Within PBE+D3(BJ), ZrSnS<sub>3</sub>Se [P3m1] (+0.75% uniaxial deformation along [1-100]) is found to have an orientationally averaged effective hole mass (harmonic average) of 0.310 m_e, a strain energy per atom of 0.439 meV atom⁻¹ and a uniaxial normal stress (compression negative) of 0.860 GPa.
Within PBEsol, orthorhombic Ca<sub>2</sub>Si [Pnma] (-3% [010] uniaxial strain, lateral dimensions fixed) (remark: doubtful: the gap is so narrow that the bands may be inverted) is found to have an orientationally averaged effective hole mass (harmonic average) of 0.456 m_e.